Computed values

Formula & Space group & Theory & Remark & Result \\
\hline
TiRhIrCu & Pmmm & DFT (r2SCAN) & - & mean Bader basin volume (Ti) 8.7 Å³; mean Bader basin volume (Rh) 16.1 Å³; mean Bader basin volume (Ir) 18.4 Å³; mean Bader basin volume (Cu) 11.0 Å³ \\
hexagonal cesium thulium sulfide (CsTmS2) & P6_3/mmc & r²SCAN+rVV10 & - & electrons per atom (filled shells, Cs 5p) 5.9; band centre from the valence band top (filled shells, Cs 5p) -8.04 eV; electrons per atom (filled shells, Tm 5d) 1.8; electrons per atom (filled shells, S 3p) 4.9; band centre from the valence band top (filled shells, S 3p) -1.45 eV \\
tetragonal calcium chromium manganese carbide (CaCrMnC2) & I-4m2 & r²SCAN with spin–orbit coupling & - & magnetic anisotropy constant 1.11 MJ/m³; magnetic anisotropy energy 0.23 meV per magnetic atom \\
trigonal rubidium dysprosium tungsten oxide (RbDyW2O8) & P-3m1 & hybrid DFT (HSE06) & 4f levels left out & calculated band gap 6.17 eV \\